* Zn<sub>3</sub>AgLa (space group Cmcm, orthorhombic): r²SCAN elastic constant (C44) 31.8 GPa, elastic constant (C55) 19.6 GPa, elastic constant (C66) 15.9 GPa
* CoWP<sub>2</sub>O<sub>8</sub> (space group P2<sub>1</sub>/m, monoclinic): r²SCAN+U elastic constant (C44) 39.9 GPa, elastic constant (C55) 37.1 GPa, elastic constant (C66) 27.4 GPa, elastic constant (C15) 8.5 GPa, elastic constant (C25) 11.8 GPa, elastic constant (C35) 5.9 GPa